First-principles data

[r²SCAN] C1 Ge3 Si1 (Cm): density of states within about 0.2 eV of the Fermi level = 0.029 states/eV per atom
[GGA-PBEsol] LaIrSbO6 (P312): density of states within about 0.2 eV of the Fermi level = 0.547 states/eV per atom, spin polarisation near the Fermi level = -76.81 %, largest spin moment on one atom = 0.619 μB
[GGA-PBEsol] Sc-Pt-Pd compound ScPtPd2 (P4/mmm): density of states within about 0.2 eV of the Fermi level = 0.767 states/eV per atom, mean Fermi velocity = 3.564 10⁵ m/s, shear modulus (Hill average) = 81.90 GPa, Young's modulus (Hill average) = 214.4 GPa, elastic constant C11 = 259.7 GPa, elastic constant C12 = 151.7 GPa
[TM] titanium nickel germanide (TiNiGe) (P-62m): density of states within about 0.2 eV of the Fermi level = 0.633 states/eV per atom
[GGA-PBEsol] Mn5Co (Pmmm): density of states within about 0.2 eV of the Fermi level = 1.023 states/eV per atom
[r²SCAN] Ca-Ag-Ga-Sn compound Ca2Ag2GaSn3 (Cm), under 0.5 GPa: density of states within about 0.2 eV of the Fermi level = 0.373 states/eV per atom
[r²SCAN] Ti-Nb-Mn compound Ti2NbMn3 (P4/mmm), uniaxially strained by -0.75% along [001] (remark: doubtful: the k-mesh, or the interpolation on it, may be too coarse): density of states within about 0.2 eV of the Fermi level = 0.909 states/eV per atom
[GGA-PBEsol] VNi7Ge2 (I4/mmm): density of states within about 0.2 eV of the Fermi level = 0.443 states/eV per atom
[GGA-PBEsol] Ru7Al (Fm-3m): density of states within about 0.2 eV of the Fermi level = 1.145 states/eV per atom
[r²SCAN] Ti-Mo-Cu compound Ti4MoCu3 (P4/mmm), uniaxially strained by -2.4% along [100]: density of states within about 0.2 eV of the Fermi level = 0.791 states/eV per atom, spin polarisation near the Fermi level = 2.94 %, largest spin moment on one atom = 0.757 μB, energy relative to the unstrained cell = 3.502 meV/atom, uniaxial stress, positive in tension = -2.705 GPa
[r²SCAN] C2 Ge5 Si1 Sn2 (Cm): density of states within about 0.2 eV of the Fermi level = 0.071 states/eV per atom
[GGA-PBEsol] iron platinum germanide (Fe6PtGe) (P4/mmm): density of states within about 0.2 eV of the Fermi level = 0.824 states/eV per atom, spin polarisation near the Fermi level = -8.24 %, largest spin moment on one atom = 2.279 μB
[OFR2] PdTl2F5 (P4/mmm): density of states within about 0.2 eV of the Fermi level = 0.068 states/eV per atom
[GGA-PBEsol] V2Cr3 (I4/mmm), -1% biaxial strain in the (001) plane: density of states within about 0.2 eV of the Fermi level = 0.629 states/eV per atom, energy relative to the unstrained cell = 4.109 meV/atom, mean in-plane stress, positive in tension = -5.328 GPa
[r2SCAN+D3(BJ)+SOC] PdAu4Ag3 (I4/mmm): density of states within about 0.2 eV of the Fermi level = 0.288 states/eV per atom
[r2SCAN+D3(BJ)] La3Ru2Ge3 (C2/m), +1% biaxial strain in the (010) plane: density of states within about 0.2 eV of the Fermi level = 0.487 states/eV per atom, energy relative to the unstrained cell = 2.018 meV/atom, mean in-plane stress, positive in tension = 1.350 GPa